First-principles data

We ran r²SCAN+D4 on La2BiO3Br3 (P2_1/m) and found that its density is 6.60 g/cm³.

When LuTcB4 (Pmma) is calculated with r2SCAN, the density is 9.04 g/cm³, the energy above competing phases is 256 meV/atom, the cohesive energy is 6.31 eV/atom and the states at Fermi level is 0.32 per eV per atom.